- potassium thorium selenide (K₂Th₂Se₅) (Cmc2₁), (001)-oriented surface: r2SCAN meta-GGA surface energy per unit area 0.24 J/m2
- CsRhTe2 (R-3m): r2SCAN+rVV10 bulk elastic modulus 48 GPa
- titanium manganese cobalt antimonide (TiMn₂Co₄Sb₃) (I4̄m2): r2SCAN meta-GGA cell volume per atom 15.3 Å3/atom
- bismuth gallium oxide (BiGaO₄) (Cmmm): HSE06 hybrid DFT cell volume per atom 11.6 Å3/atom